crystal  space group  method  interband ε2 (3 eV)  interband ε2 (5 eV)
Pd5AuBi  P4/mmm  r²SCAN  11  5.0